DFT results

According to HSE06 on r2SCAN geometries, an O vacancy (charge +1; the missing O was bonded to 2 Ga and 1 Zn; nearest metals Zn at 1.4 Å, Ga at 2.1 Å, Ga at 2.5 Å, Ga at 2.7 Å and Ga at 3.3 Å) in amorphous gallium-zinc oxide (1:2 Ga:Zn) (remark: not checked against measurements; a learned potential made the glass; this form is never the stable one in HSE06) has a standard deviation of the full EPR spectrum due to In, Ga and H hyperfine splittings of 78.0 mT, a root-mean-square width of the entire electron spin resonance spectrum arising from indium, gallium and hydrogen hyperfine interactions (neglecting the nucleus that broadens it most) of 1.6 mT and a PR_spin (fraction of cell, ≈160 atoms) of 0.038.

According to HSE06 on r2SCAN geometries, an O vacancy holding one H (charge 0; as H on metal; the missing O was bonded to 3 Ga; nearest metals Ga at 1.9 Å, Ga at 2.1 Å, Ga at 2.1 Å, Ga at 3.1 Å and Ga at 3.6 Å) in amorphous Ga2O3 (remark: not checked against measurements; a learned potential made the glass; this form is never the stable one in HSE06) has a standard deviation of the full EPR spectrum due to In, Ga and H hyperfine splittings of 179.7 mT, a root-mean-square width of the entire electron spin resonance spectrum arising from indium, gallium and hydrogen hyperfine interactions (neglecting the nucleus that broadens it most) of 13.6 mT and a PR_spin (fraction of cell, ≈180 atoms) of 0.021.

At the LAK on r2SCAN geometries level, an O vacancy holding one H (charge 0; as H on metal; the missing O was bonded to 2 In and 1 Ga; nearest metals Ga at 1.7 Å, In at 2.0 Å, In at 2.4 Å, Ga at 3.3 Å and Zn at 3.4 Å) in amorphous phase of InGaZnO4 (3 K/ps quench) (remark: not checked against measurements; a learned potential made the glass; it may ionize in a larger cell; this form is never the stable one in HSE06) shows a standard deviation of the full EPR spectrum due to In, Ga and H hyperfine splittings of 101.7 mT, a root-mean-square width of the entire electron spin resonance spectrum arising from indium, gallium and hydrogen hyperfine interactions (neglecting the nucleus that broadens it most) of 53.7 mT and a PR_spin (fraction of cell, ≈170 atoms) of 0.042.